Simulation summary

[HSEsol] Si12ON15 (Pm) (remark: doubtful): maximum site-projected spin moment = 0.000 Bohr magnetons
[PBE] PtCuAl4 (Cmme), (1 1 0) surface plane, 4.4 Å thick film (remark: doubtful: it includes the strain energy of another functional's geometry): specific surface energy = 1.17 J m-2
[PBEsol] Ge5SiC2 (R3m), B substituting for Si, 1 in 4: lattice parameter a = 3.546 Å, c-axis length = 35.74 Å, average bond length at the dopant site (4 nearest neighbors) = 2.048 Å, volumetric strain based on volume per atom = -3.114 %
[PBE+D3(BJ)] PdTa2S5Se (Cm), free-standing 2D crystal, 1L (remark: doubtful: the k-mesh, or the interpolation on it, may be too coarse): density of states within about 0.2 eV of the Fermi energy = 0.145 states/eV per atom
[r²SCAN] B20-type RhGe, Sb substituting for Ge, 1 out of 16: lattice parameter a = 4.939 Å, average bond length at the dopant site (13 nearest neighbors) = 2.912 Å, volumetric strain based on volume per atom = 2.115 %
[PBE] SnS2, free-standing 2D crystal: lattice parameter a = 3.699 Å, vertical distance between the top and bottom atoms = 2.958 Å
[HSE06@PBE] AlInGa4As6 (Cm): calculated bandgap = 1.26 eV
[PBE] Si2P2S (Cmc21), (0 1 0) surface plane, 6.3 Å thick film: ionization energy = 4.92 eV
[vdW-DF-cx] ordered In0.8Al0.2P0.4As0.6 (I-4m2), (1 0 0) surface plane, 6.3 Å thick film: CBM depth below vacuum = 4.65 eV
[PBE] ordered Hf1.75Ti0.25CN (Pmm2), neutral N-on-C antisite (next to 4 Hf and 2 Ti), 32-atom supercell: average nearest-neighbor outward relaxation at the defect site = 0.013 Å, maximum atomic displacement in the host lattice = 0.033 Å
[PBE] Sr2ZrSnO6 (I4/m), neutral Sr-on-Zr antisite, 40-atom cell, from the pure elements: defect formation energy = 8.43 eV
[PBEsol] Sc4As3P (Pm-3m): G_Hill = 59.44 GPa, Hill Young's modulus EH = 147.7 GPa, highest zone-center phonon frequency of the computed cell = 276.2 cm⁻¹, excess enthalpy over a mechanical mixture of Fm-3m ScAs and Fm-3m ScP = 8.522 meV per atom, Hill-averaged Poisson ratio = 0.243, polycrystalline longitudinal sound velocity = 6.127 km s⁻¹
[r2SCAN+rVV10] ZnO (P42/mnm), neutral vacant Zn site, (001) biaxial strain ε = +3%, 32-atom cell, O-rich limit: defect formation energy = 2.75 eV
[r2SCAN+D3(BJ)] Bi2Te3 (R-3m), free-standing 2D crystal, 1L: CBM depth below vacuum = 4.23 eV [observed: Bi2Te3 (R-3m): electron affinity 5.2 eV]
[PBEsol] YOCl (P4/nmm), Se substituting for Cl, 1-in-8 doping, with -1.5% equibiaxial strain parallel to (001): substitution energy E_sub = 3.10 eV
[r²SCAN] ZrCo6Ge6 (P-31m), Pb substituting for Ge (site 3 of 3), 1 out of 18: density of states within about 0.4 eV of the Fermi energy = 0.600 states/eV per atom